Simulation summary

## amorphous In-Ga-Zn oxide (In:Ga:Zn = 2:3:1), Ga atom (bonded to 4 O; 2.29 Å from the defect) at interstitial H (charge -1; as a hydroxyl; nearest metals Ga at 2.3 Å, Ga at 2.3 Å, Ga at 2.7 Å, In at 2.8 Å and In at 2.9 Å)
LAK on r²SCAN geometries results
remark: such values missed their lab check; a learned potential made the glass; metals trap two of the electrons, and in HSE06 such forms are almost never as stable as charge +1
⁷¹Ga quadrupole coupling constant (C_Q): 18.2 MHz

## rutile GeO2 (P42/mnm) doped with Zr on 2.08% of the Ge sites (7.5×10²⁰ cm⁻³), periodic array of neutral dopants, at the undoped r2SCAN lattice, no spin-orbit coupling
LAK on r²SCAN geometries results
remark: not checked against measurements
dopant-induced VB edge shift (host-core reference): -0.005 eV
unfolded weight at the valence band edge Ev: 99 %
atom-projected weight of Zr at the valence band edge EV: 0.0 %
conduction-band shift ΔEc relative to the undoped crystal, aligned at the host cores: 0.114 eV
unfolded weight at the conduction band edge Ec: 96 %
Zr share of the CB edge: 0.2 %

## near-interfacial V_O defect with one F atom added, a-HfO2 on a-SiO2, 0.8 Å into the amorphous SiO2 from interface 1
HISS results
remark: one site in one model; not checked against measurements
binding energy of F relative to a free F atom (positive if bound), charge state +1 before and after binding: 6.37 eV
dissociation energy for release of a free F atom, EF at midgap of a-HfO2: 5.24 eV
detachment energy of fluorine as a free atom when the Fermi level lies at the conduction band edge of amorphous HfO2: 2.06 eV

## solid Ta(C15H28N3)2(C3H9NSi)(NMe2) (C15H28N3 has SMILES CN(C)C(=NC1CCCCC1)[N-]C1CCCCC1, C3H9NSi has SMILES C[Si](C)(C)[N-2]), molecular crystal, space group P21/c, 4 formula units per primitive cell
r²SCAN+rVV10//rev-vdW-DF2 results
remark: the same calculation in rev-vdW-DF2 missed its lab check on differences between like compounds
static sublimation energy without vibrational contributions: 197.2 kJ mol⁻¹
sublimation enthalpy at 298 K, estimated as the static lattice energy magnitude minus 2RT: 192.2 kJ mol⁻¹

## A-type La2O3, Ge_La defect, net spin 0 μB at charge -1 and 1 μB at charge -2
HSE06 results
remark: one charge is never the lowest (negative U); such values missed their lab check
relaxation energy in charge state -1, from the equilibrium geometry of charge state -2: 1.96 eV

## an adlayer of CH2CHCHCH2 on Rh(100), 1.16 nm² cell
rev-vdW-DF2 results
work function for an areal density of 3.4 adsorbates per nm²: 4.10 eV
Bader net charge per adsorbed species (mean) at 3.4/nm²: -0.27 e

## Bi diffusion along the Σ5 (210)[001] symmetric tilt grain boundary in fcc Ir
PBEsol results
remark: the same calculation in r2SCAN missed its lab check
total activation energy for diffusion along [001]: 3.35 eV
total activation energy for diffusion along [1-20]: 3.74 eV
change in diffusion activation energy from bulk to boundary (direction of lowest activation energy): -0.49 eV
segregation-corrected activation energy difference, Qgb + E_seg − Q_bulk (easiest direction): -2.95 eV

## Ge-doped InSb (F-43m, 4.5×10²⁰ cm⁻³, 3.12% of Sb sites substituted), periodic array of neutral dopants, at the undoped r2SCAN+rVV10 lattice, site symmetry -43m
r2SCAN results
remark: not checked against measurements
mean NN distance dNN of Ge: 2.631 Å
off-site displacement of the germanium atom: 0.00 Å
average nearest-neighbor distance of the replaced atom in the undoped crystal: 2.824 Å

## dissociation of one (CH3)3CN ligand from adsorbed Mo((CH3)3CN)2(N(CH3)2)2, giving Mo((CH3)3CN)(N(CH3)2)2* and (CH3)3CN*, on Mo(321) at a CH3 precoverage of 5.4 nm⁻², 1.67 nm² cell
r²SCAN+rVV10//rev-vdW-DF2 results
remark: the same calculation in rev-vdW-DF2 missed its lab check on clean surfaces' barriers; the barrier may be far too high, as the path may not begin at the reactant's lowest pose; the layer rearranges into a higher form than its reference, and a lower one may exist; the search may have missed a lower arrangement of the layer; no saddle was found on the path; the clean surface's value is doubtful
E_top − E_top(clean surface) for the proposed reaction path, both vs. gas phase: 3.47 eV

## amorphous Si2N2O, reaction Si-N + HCl → Si-Cl + H-N of one molecule with one Si-N bond, at one 1.87 Å bond picked for a low product, with the attacked Si bonded to 1 O and 3 N, and the leaving N to 3 Si at angles of 89° and 153° to the bond
rev-vdW-DF2 on r²SCAN+rVV10 geometries results
remark: barely checked against measurements; a learned potential made the glass; probably about 0.2 eV too low, to judge by coupled cluster on molecules
transition state energy ETS (referenced to the free gas and pristine glass): 1.48 eV
barrier to reaction from the molecule's energetically most favourable state beside the bond: 1.26 eV

## amorphous InGaZnO_x (In/Ga/Zn molar ratio 1/4/1), O atom (bonded to 2 In and 1 Ga; 2.91 Å from the defect) at interstitial H (charge -1; as H on metal; nearest metals Ga at 1.5 Å, Ga at 2.6 Å, Ga at 2.6 Å, In at 2.9 Å and Zn at 3.2 Å)
r2SCAN results
remark: not checked against measurements; a learned potential made the glass; usually not the lowest form at this charge; includes a lasting rearrangement of the glass; without the cell's charged background, about 0.2 eV higher per unit of positive charge; with the core hole its sign may differ
initial-state O 1s core-level binding energy shift relative to the O average in the defect-free film: -0.15 eV
O 1s BE shift (initial state only, same atom, defective minus pristine): 0.03 eV

## MgO (magnesium oxide) (Fm-3m), Rh_Mg defect, net spin 1 μB at charge 0 and 2 μB at charge -1
DD-r²SCAN results
remark: the carrier changes its orbital on the way; from an extrapolated curve; such barriers missed their lab check, and real ones can be far lower
classical h⁺ capture barrier (CCD curve crossing, q_initial = -1): 2.13 eV

## Ni vacancy on Ni/Si-terminated δ-Ni2Si(011), ideal cut, lowest-energy termination
PBEsol results
remark: not checked against measurements; may depend on the cell's size; may not be converged with the cell's size; this ideal face wouldn't be stable in equilibrium
ΔEf^eff vs. stoichiometric bulk at 300 °C: 0.04 eV

## the reaction Ru(EtCp)2* + O* → Ru(EtCp)* + cyclo[C(CH2CH3)CHCH(O)CHCH]* on Ru(10-11)
r²SCAN+rVV10//rev-vdW-DF2 results
remark: the same calculation in rev-vdW-DF2 missed its lab check; only an estimate, as no saddle converged
ΔE‡ from the separately adsorbed reactants: 1.76 eV

## reaction Zr(CH3NCH2)(N(CH3)2)3* → Zr(N(CH3)2)3* + CH3NCH2* on Al-terminated D023-ZrAl3(110)
r²SCAN+rVV10//rev-vdW-DF2 results
remark: the same calculation in rev-vdW-DF2 missed its lab check
ETS − EIS, with the adsorbed reactant as initial state: 0.90 eV

## wurtzite AlN (P63mc), C on N's site next to Zn on Al's site, in its lowest form at each charge
r2SCAN results
remark: not checked against measurements
defect relaxation volume in charge state -1 at EF = E_VBM: 7.2 Å^3
relaxation volume ΔV_rel of the -1 charge state, Fermi energy at the conduction band edge: 0.4 Å^3
biaxial strain coefficient of the formation energy ((001) plane, tensile strain positive) in charge state -1, Fermi energy at the valence-band maximum: -309 meV/%
∂E_form/∂ε for [100] uniaxial loading with free lateral relaxation, tensile strain positive, charge -1, Fermi energy at the VBM: -110 meV/%

## the reaction Ni(EtCp)2* + H* → Ni(EtCp)* + EtCpH* on Ni/Si-terminated NiSi(111) precovered with 2.6 H per nm², 1.54 nm² cell, EtCpH: 1-ethylcyclopentadiene
optB88-vdW//rev-vdW-DF2 results
remark: the same calculation in rev-vdW-DF2 missed its lab check on clean surfaces' barriers; the layer rearranges into a higher form than its reference, and a lower one may exist; the barrier may be too low, as DFT didn't follow the whole path; DFT didn't follow the whole path; the saddle is mainly another motion than the bond's breaking
ΔE‡ from the separately adsorbed reactants: 1.11 eV

## amorphous InGaZnO_x (In/Ga/Zn molar ratio 3/1/1), O atom (bonded to 2 In and 1 Ga at 1.82 to 2.09 Å), defect-free, quenched sample 7
r²SCAN with semicore states results
remark: such values missed their lab check; a learned potential made the glass
¹⁷O NMR quadrupolar coupling parameter C_Q: 5.08 MHz

## gas-phase ligand exchange Ir(CH2CHCHCH2)Cp + Al(CH3)3 → Ir(CH2CHCHCH2)(CH3) + Al(CH3)2Cp
ωB97X-D3(BJ) results
Ir–C bond distance (reacting bond, first reactant): 2.19 Å
Mayer bond order of the reacting Ir-C bond in the first reactant: 2.16
atomic charge of Ir in the first reactant from Hirshfeld population analysis: 0.15 e
length of the reacting Al–C bond in the second reactant: 1.96 Å
Al-C Mayer BO (reacting bond, reactant 2): 1.05
Hirshfeld charge on Al in the second reactant: 0.59 e

## interstitial O near the interface of amorphous ZrO2 on amorphous SiO2, 0.8 Å into the amorphous ZrO2 from interface 1, bonded to 2 O at charge +2, bonded to 3 Zr at charge -2
HISS results
remark: one site in one model; the defect moves or rebonds away from this site; not converged with the cell's size; its depth differs with its charge; the same calculation in HSE06 missed its lab check
effective correlation energy U_eff at charge state +1: -0.48 eV
effective correlation energy U_eff at charge state 0: 1.25 eV
effective correlation energy U_eff at charge state -1: -1.21 eV

## amorphous InGaZnO_x (In/Ga/Zn molar ratio 5/1/6), O atom (bonded to 3 In and 1 Zn; 3.25 Å from the defect) at an O vacancy holding two H (charge +2; as one H on metal and a hydroxyl; the missing O was bonded to 1 In and 2 Zn; nearest metals Zn at 1.9 Å, Zn at 2.0 Å, In at 2.2 Å, Zn at 2.7 Å and Zn at 3.1 Å)
r2SCAN results
remark: not checked against measurements; a learned potential made the glass; without the cell's charged background, about 0.2 eV higher per unit of positive charge; with the core hole its sign may differ
initial-state O 1s core-level binding energy shift relative to the O average in the defect-free film: -0.03 eV
O 1s BE shift (initial state only, same atom, defective minus pristine): 0.02 eV

## bare TiN (100) substrate, I atom (bonded to Ti of the surface; one of 4 alike) of intact adsorbed SiI4, coverage 0.86 per nm²
PBEsol ΔSCF on r²SCAN+rVV10 geometries results
remark: its lab check passed, but had no case like this; partly dissociated, with a bond stretched by over 18%; at best metastable, as a reacted form is lower
I 3d5/2 binding energy (referenced to the Fermi level, calibrated to one measured line): 619.14 eV

## Si2H6(ad) → 2 SiH3(ad) on Si-terminated NbSi2(10-12), precovered with 5.2 I per nm², 1.53 nm² cell
optB88-vdW//rev-vdW-DF2 results
remark: not checked against measurements; the surface itself rearranges; an adsorbed state may be short-lived; the layer rearranges into a higher form than its reference, and a lower one may exist
ΔE_rxn (species adsorbed separately): -0.92 eV

## gas-phase oxidative addition Ir(hfac)(CO)2 + SiH2Cl2 → IrH(SiHCl2)(hfac)(CO)2, hfac: hexafluoroacetylacetonate
ωB97X-D3(BJ) results
entropy of the singlet transition state relative to the separated reactants at 298 K and 1 bar: -176.7 J/(mol K)
ZPE contribution to ΔH‡ relative to the separated reactants on the singlet surface: 0.4 kJ mol⁻¹